formula	space group	theory	mean Bader atomic volume of yttrium [Å^3]	mean Bader atomic volume of scandium [Å^3]	mean Bader atomic volume of nickel [Å^3]	mean Bader atomic volume of copper [Å^3]	mean Bader atomic volume of aluminum [Å^3]
YSc2NiCu2Al3	Amm2	r2SCAN	15.3	11.8	26.1	24.1	13.8